Calculated properties

La3CuGeS7 (space group P63) was studied in r2SCAN shifted to the HSE06 gap, where its zero-frequency electronic refractive index equals 2.53, its clamped-ion dielectric permittivity ε(∞) equals 6.38, its index of refraction at 589 nm equals 2.68, its long-wavelength refractive-index anisotropy equals 0.073, its 589 nm birefringence equals 0.094 and its constringence equals 12.

CuAm2(SO4)2(TeO3)2 (space group P-1) was studied in r2SCAN shifted to the HSE06 gap, where its zero-frequency electronic refractive index equals 1.82, its clamped-ion dielectric permittivity ε(∞) equals 3.33, its index of refraction at 589 nm equals 1.86, its long-wavelength refractive-index anisotropy equals 0.095, its 589 nm birefringence equals 0.110 and its constringence equals 33.

ErPaN2Se (space group I4mm) was studied in r2SCAN shifted to the HSE06 gap, where its zero-frequency electronic refractive index equals 2.88, its clamped-ion dielectric permittivity ε(∞) equals 8.29, its index of refraction at 589 nm equals 3.18, its long-wavelength refractive-index anisotropy equals 0.285, its 589 nm birefringence equals 0.385 and its direct absorption edge (α = 1 μm⁻¹) equals 2.67 eV.

Within r2SCAN+rVV10 shifted to the HSE06 gap, C13H8CuN4O6 (space group P-1) is found to have a zero-frequency electronic refractive index of 2.04, a clamped-ion dielectric permittivity ε(∞) of 4.18, an index of refraction at 589 nm of 2.31, a long-wavelength refractive-index anisotropy of 0.719, a 589 nm birefringence of 1.006 and a direct absorption edge (α = 1 μm⁻¹) of 2.41 eV.

Within r2SCAN shifted to the HSE06 gap, CsBi(CO3)2 (space group C2/c) is found to have a zero-frequency electronic refractive index of 1.75, a clamped-ion dielectric permittivity ε(∞) of 3.06, an index of refraction at 589 nm of 1.78, a long-wavelength refractive-index anisotropy of 0.090, a 589 nm birefringence of 0.094 and a constringence of 41.

CsCoF6 (space group C2/m) was studied in r2SCAN+U shifted to the HSE06 gap, where its zero-frequency electronic refractive index equals 1.73, its clamped-ion dielectric permittivity ε(∞) equals 2.98, its index of refraction at 589 nm equals 1.80, its long-wavelength refractive-index anisotropy equals 0.021, its 589 nm birefringence equals 0.025 and its constringence equals 11.

Within r2SCAN+U shifted to the HSE06 gap, Li5VO(PO4)2 (space group Ibam) is found to have a zero-frequency electronic refractive index of 1.72, a clamped-ion dielectric permittivity ε(∞) of 2.97, an index of refraction at 589 nm of 1.79, a long-wavelength refractive-index anisotropy of 0.240, a 589 nm birefringence of 0.388 and a direct absorption edge (α = 1 μm⁻¹) of 3.07 eV.

NaBaCrH6 (space group F-43m) was studied in r2SCAN shifted to the HSE06 gap, where its zero-frequency electronic refractive index equals 1.80, its clamped-ion dielectric permittivity ε(∞) equals 3.23, its index of refraction at 589 nm equals 1.84, its constringence equals 30, its direct absorption edge (α = 1 μm⁻¹) equals 5.14 eV and its calculated offset of the absorption onset above the band gap equals 0.34 eV.

Within r2SCAN+rVV10 shifted to the HSE06 gap, CaTmInCl6 (space group P-31c) is found to have a zero-frequency electronic refractive index of 1.79, a clamped-ion dielectric permittivity ε(∞) of 3.21, an index of refraction at 589 nm of 1.84, a long-wavelength refractive-index anisotropy of 0.007, a 589 nm birefringence of 0.005 and a constringence of 25.

Within r2SCAN+U shifted to the HSE06 gap, KBe2CrF8 (space group R-3) is found to have a zero-frequency electronic refractive index of 1.41, a clamped-ion dielectric permittivity ε(∞) of 2.00, an index of refraction at 589 nm of 1.42, a long-wavelength refractive-index anisotropy of 0.006, a 589 nm birefringence of 0.006 and a constringence of 86.

Within r2SCAN+rVV10 shifted to the HSE06 gap, C7H9N2NaO6 (space group P-1) is found to have a zero-frequency electronic refractive index of 1.79, a clamped-ion dielectric permittivity ε(∞) of 3.21, an index of refraction at 589 nm of 1.92, a long-wavelength refractive-index anisotropy of 0.402, a 589 nm birefringence of 0.475 and a direct absorption edge (α = 1 μm⁻¹) of 2.44 eV.

Within r2SCAN shifted to the HSE06 gap, Fr2MgH4 (space group I4/mmm) is found to have a zero-frequency electronic refractive index of 1.89, a clamped-ion dielectric permittivity ε(∞) of 3.59, an index of refraction at 589 nm of 1.96, a long-wavelength refractive-index anisotropy of 0.022, a 589 nm birefringence of 0.025 and a constringence of 20.

Ag2AlAsSe4 (space group I-4) was studied in r2SCAN+rVV10 shifted to the HSE06 gap, where its zero-frequency electronic refractive index equals 2.99, its clamped-ion dielectric permittivity ε(∞) equals 8.95, its index of refraction at 589 nm equals 3.94, its long-wavelength refractive-index anisotropy equals 0.050, its 589 nm birefringence equals 0.354 and its direct absorption edge (α = 1 μm⁻¹) equals 1.80 eV.

Sr2IrO5 (space group Pnma) was studied in r2SCAN shifted to the HSE06 gap, where its zero-frequency electronic refractive index equals 2.46, its clamped-ion dielectric permittivity ε(∞) equals 6.04, its index of refraction at 589 nm equals 3.01, its long-wavelength refractive-index anisotropy equals 0.048, its 589 nm birefringence equals 0.266 and its direct absorption edge (α = 1 μm⁻¹) equals 2.14 eV.

Within r2SCAN+U shifted to the HSE06 gap, LiPaMoO4 (space group C2/m) is found to have a zero-frequency electronic refractive index of 2.50, a clamped-ion dielectric permittivity ε(∞) of 6.24, an index of refraction at 589 nm of 2.74, a long-wavelength refractive-index anisotropy of 0.476, a 589 nm birefringence of 0.525 and a direct absorption edge (α = 1 μm⁻¹) of 1.81 eV.

Within r2SCAN shifted to the HSE06 gap, CaAlSiO4F (space group C2/c) is found to have a zero-frequency electronic refractive index of 1.64, a clamped-ion dielectric permittivity ε(∞) of 2.69, an index of refraction at 589 nm of 1.65, a long-wavelength refractive-index anisotropy of 0.027, a 589 nm birefringence of 0.027 and a constringence of 81.

Within r2SCAN shifted to the HSE06 gap + spin-orbit coupling, Cs3BiBr6 (space group P42/m) is found to have a zero-frequency electronic refractive index of 1.96, a clamped-ion dielectric permittivity ε(∞) of 3.82, an index of refraction at 589 nm of 2.06, a long-wavelength refractive-index anisotropy of 0.012, a 589 nm birefringence of 0.012 and a constringence of 11.

Within r2SCAN+U shifted to the HSE06 gap, CoHPO4·H2O (space group R-3) is found to have a zero-frequency electronic refractive index of 1.62, a clamped-ion dielectric permittivity ε(∞) of 2.62, an index of refraction at 589 nm of 1.63, a long-wavelength refractive-index anisotropy of 0.003, a 589 nm birefringence of 0.003 and a constringence of 67.

Within r2SCAN+rVV10 shifted to the HSE06 gap, SrCaMgSbAs (space group Cmc21) is found to have a zero-frequency electronic refractive index of 2.90, a clamped-ion dielectric permittivity ε(∞) of 8.40, an index of refraction at 589 nm of 3.54, a long-wavelength refractive-index anisotropy of 0.046, a 589 nm birefringence of 0.140 and a direct absorption edge (α = 1 μm⁻¹) of 1.69 eV.

Within r2SCAN shifted to the HSE06 gap, KLi2BN2 (space group I4/mmm) is found to have a zero-frequency electronic refractive index of 1.85, a clamped-ion dielectric permittivity ε(∞) of 3.41, an index of refraction at 589 nm of 1.88, a long-wavelength refractive-index anisotropy of 0.257, a 589 nm birefringence of 0.282 and a constringence of 33.

Within r2SCAN+rVV10 shifted to the HSE06 gap, BaDyCuTe3 (space group Cmcm) is found to have a zero-frequency electronic refractive index of 2.84, a clamped-ion dielectric permittivity ε(∞) of 8.08, an index of refraction at 589 nm of 3.25, a long-wavelength refractive-index anisotropy of 0.095, a 589 nm birefringence of 0.103 and a direct absorption edge (α = 1 μm⁻¹) of 1.87 eV.

KTcF8 (space group P4/nmm) was studied in r2SCAN shifted to the HSE06 gap, where its zero-frequency electronic refractive index equals 1.83, its clamped-ion dielectric permittivity ε(∞) equals 3.34, its index of refraction at 589 nm equals 1.91, its long-wavelength refractive-index anisotropy equals 0.054, its 589 nm birefringence equals 0.050 and its direct absorption edge (α = 1 μm⁻¹) equals 2.93 eV.

Within r2SCAN shifted to the HSE06 gap, RaLa2ZnO5 (space group I4/mcm) is found to have a zero-frequency electronic refractive index of 2.04, a clamped-ion dielectric permittivity ε(∞) of 4.16, an index of refraction at 589 nm of 2.08, a long-wavelength refractive-index anisotropy of 0.018, a 589 nm birefringence of 0.020 and a constringence of 38.

CsCrBr3 (space group C2/c) was studied in r2SCAN+U+rVV10 shifted to the HSE06 gap, where its zero-frequency electronic refractive index equals 1.83, its clamped-ion dielectric permittivity ε(∞) equals 3.34, its index of refraction at 589 nm equals 1.87, its long-wavelength refractive-index anisotropy equals 0.039, its 589 nm birefringence equals 0.043 and its constringence equals 22.

LaGaGe2O7 (space group P21/c) was studied in r2SCAN shifted to the HSE06 gap, where its zero-frequency electronic refractive index equals 1.83, its clamped-ion dielectric permittivity ε(∞) equals 3.37, its index of refraction at 589 nm equals 1.86, its long-wavelength refractive-index anisotropy equals 0.053, its 589 nm birefringence equals 0.055 and its constringence equals 47.

AgMn2InSe4 (space group I-42m) was studied in r2SCAN+rVV10 shifted to the HSE06 gap, where its zero-frequency electronic refractive index equals 2.53, its clamped-ion dielectric permittivity ε(∞) equals 6.42, its index of refraction at 589 nm equals 2.84, its long-wavelength refractive-index anisotropy equals 0.012, its 589 nm birefringence equals 0.032 and its direct absorption edge (α = 1 μm⁻¹) equals 2.24 eV.

Na(NH3)I (space group P21/m) was studied in r2SCAN+rVV10 shifted to the HSE06 gap, where its zero-frequency electronic refractive index equals 1.70, its clamped-ion dielectric permittivity ε(∞) equals 2.89, its index of refraction at 589 nm equals 1.74, its long-wavelength refractive-index anisotropy equals 0.040, its 589 nm birefringence equals 0.041 and its constringence equals 28.

Within r2SCAN shifted to the HSE06 gap, PbYbF5 (space group C2/c) is found to have a zero-frequency electronic refractive index of 1.62, a clamped-ion dielectric permittivity ε(∞) of 2.61, an index of refraction at 589 nm of 1.63, a long-wavelength refractive-index anisotropy of 0.016, a 589 nm birefringence of 0.017 and a constringence of 91.

Within r2SCAN+rVV10 shifted to the HSE06 gap, C7H6ClNS (space group P-1) is found to have a zero-frequency electronic refractive index of 1.94, a clamped-ion dielectric permittivity ε(∞) of 3.75, an index of refraction at 589 nm of 2.03, a long-wavelength refractive-index anisotropy of 0.493, a 589 nm birefringence of 0.596 and a constringence of 12.

Sr2CuO2F (space group R-3m) was studied in r2SCAN shifted to the HSE06 gap, where its zero-frequency electronic refractive index equals 1.78, its clamped-ion dielectric permittivity ε(∞) equals 3.15, its index of refraction at 589 nm equals 1.82, its long-wavelength refractive-index anisotropy equals 0.079, its 589 nm birefringence equals 0.096 and its constringence equals 24.

Li2SrPbCl6 (space group R3) was studied in r2SCAN shifted to the HSE06 gap + spin-orbit coupling, where its zero-frequency electronic refractive index equals 1.87, its clamped-ion dielectric permittivity ε(∞) equals 3.48, its index of refraction at 589 nm equals 1.91, its long-wavelength refractive-index anisotropy equals 0.038, its 589 nm birefringence equals 0.043 and its constringence equals 25.

Within r2SCAN+rVV10 shifted to the HSE06 gap, C10H10Cl2N6O (space group P-1) is found to have a zero-frequency electronic refractive index of 1.79, a clamped-ion dielectric permittivity ε(∞) of 3.20, an index of refraction at 589 nm of 1.83, a long-wavelength refractive-index anisotropy of 0.205, a 589 nm birefringence of 0.231 and a constringence of 24.